DFT results

Calculations on orthorhombic Pd₄ZnSi [No. 62] with RPBE (remark: on (114)) yield an areal double-layer capacitance Cdl from DFT-RPBE of 15.9 μF/cm² and an E_pzc from RPBE of -0.07 V.